First-principles data

Formula & Symmetry & Case & Theory & Remark & Result & observed \\
\hline
Co$_{3}$Ag & Imm2 & - & MACE-MPA-0 (machine-learned potential) & - & G$_{H}$ 44.05 GPa; Young's modulus (Voigt–Reuss–Hill average) 120.7 GPa; Poisson's ratio (Hill) 0.370; polycrystalline longitudinal sound velocity 4.815 km/s; transverse sound velocity v$_{t}$ of the polycrystalline aggregate 2.186 km/s; elastic Debye temperature θ$_{D}$ 313.5 K & - \\
Zr$_{2}$N$_{2}$O & I4/mmm & 3 GPa & PET-MAD-S 1.6 (machine-learned potential) & - & volume per atom 17.4 Å^3/atom & - \\
KO3Br & R3m & -3% biaxial strain in the (0001) plane, other dimensions held & GLLB-SC & - & directional harmonic mean hole mass ⟨1/m$_{h}$*⟩⁻¹ 1.091 m₀ & - \\
InAlAsP & Pmm2 & under uniaxial strain of +2% in the [100] direction, other dimensions fixed & PBEsol & - & energy difference ΔE with respect to the unstrained lattice 3.684 meV/atom; uniaxial normal stress (compression negative) 2.371 GPa & - \\
Li$_{2}$VO$_{3}$ & Cc & spin-polarized, FM & PBE & - & theoretical energy band gap 0.00 eV & - \\
VBGe2 & R3m & - & PET-MAD-S 1.6 (machine-learned potential) & - & volume per atom 13.9 Å^3/atom & - \\
antiperovskite Cr$_{3}$GaN & Pm$\bar{3}$m & -1.5% uniaxial strain parallel to [111] & PBE & - & volume per atom 11.1 Å^3/atom & - \\
TiO$_{2}$ & P3$_{2}$21 & -0.8% uniaxial strain parallel to [1$\bar{1}$00] & PBEsol & doubtful & directional harmonic mean hole mass ⟨1/m$_{h}$*⟩⁻¹ 1.676 m₀ & unstrained TiO2 (anatase, I41/amd): hole mass = 0.8 m_e \\